First-principles data

compound & space group & case & experimental value & theory & result \\
\hline
monoclinic Cd$_6$S$_4$TeSe & C2 & - & - & PET-OMAD-S+D3(BJ) (machine-learned potential) & Debye temperature derived from elastic moduli 275.5 K \\
Ir2Co & - & (110) film, about 9 Å thick ({100} on the underlying cubic axes), with Ni for the outermost Co & - & r2SCAN meta-GGA & magnetic moment per atom 0.27 μ_B/atom \\
orthorhombic Al$_{3}$Ag$_{3}$MoTi & Pmmm & - & - & DFT (PBEsol) & electronic density of states near the Fermi level (within about 0.4 eV) 0.724 states/eV per atom \\
HfNbCSn & - & (10-10) film, thickness: approx. 8 Å & - & DFT (PBEsol) & work function Φ 3.83 eV \\
tetragonal TiTa & P4/nmm & (001) surface plane, 6.4 Å thick film & - & EAM (force field) & surface energy σ 1.25 J/m² \\
tetragonal CaPd$_2$Zn$_2$ & I4/mmm & neutral vacancy on the palladium sublattice (VPd) (4-fold site), vs. pure elements, 30 atoms/cell & - & DFT (PBEsol) & energy of formation 1.63 eV \\
Ag3Cu & P-6m2 & Zn substituting for Cu, 1 in 9 & - & HSE06 hybrid DFT & electronic density of states near the Fermi level (within about 0.4 eV) 0.265 states/eV per atom \\
orthorhombic Ni$_5$Al & Pmmn & (010) surface plane, 11.1 Å thick film & - & HSEsol & electronic density of states near the Fermi level (within about 0.2 eV) 0.263 states/eV per atom; degree of spin polarisation around E$_F$ -30.45 %; highest spin moment of any atom 0.826 Bohr magnetons \\
monoclinic Hf$_2$SnSSe$_5$ & Cm & - & - & HSE06+D3 & average interlayer spacing 6.371 Å \\
orthorhombic K$_4$W$_2$OCl$_{10}$ & Fmmm & bromine at the chlorine position (BrCl) (3-fold site), 1/20 substitution & - & r2SCAN meta-GGA & electronic density of states near the Fermi level (within about 0.4 eV) 0.620 states/eV per atom \\
rhombohedral IrRu$_3$O$_8$ & R$\bar{3}$ & - & - & DFT (PBEsol) & RuO$_2$–IrO$_2$ mixing energy (Pa$\bar{3}$ endmembers as reference) -12.95 meV/atom \\
Hf2ZrV2Se10 & C2/m & sheet, 1 layer & - & r2SCAN+D3(BJ) & work function Φ 5.88 eV \\
chalcopyrite CdSnAs$_2$ & I$\bar{4}$2d & yttrium at the cadmium position (YCd), 1/8 substitution & undoped CdSnAs2 (chalcopyrite, I-42d): band gap 0.26 eV (298 K) & MGGAC & calculated maximum gap around the Fermi energy 0.904 eV; calculated electronic gap between occupied and empty levels 0.000 eV \\
orthorhombic AgCu$_2$AuSn$_2$ & Cmcm & (010) surface plane, 6.3 Å thick film & - & HSE06 hybrid DFT & electronic density of states near the Fermi level (within about 0.2 eV) 0.243 states/eV per atom \\
rhombohedral MgCu$_5$ & R32 & - & - & r2SCAN+rVV10 & V/N 12.2 Å³ per atom \\
orthorhombic Ti$_3$Ge & Cmcm & (100) surface plane, 9.0 Å thick film & - & HSE12s & electronic density of states near the Fermi level (within about 0.2 eV) 0.595 states/eV per atom \\